First-principles data

When the Nb–F complex (Nb_Hf–F_O) in monoclinic hafnium oxide (charge +1, spin 1/2, on the O site with 3 Hf at a mean 2.08 Å, about C1 symmetry, nucleus: Hf with 7 O at 2.04 to 2.25 Å, 3.37 Å from the atom with the most spin) is calculated with PBEsol on HSE06 geometries (remark: hardly checked against measurements for such a metal; the isotropic part lacks core polarization), the isotropic ¹⁷⁷Hf hyperfine coupling a is 23.1 MHz and the axial ¹⁷⁷Hf hyperfine coupling b (A∥ = a + 2b) is 0.60 MHz.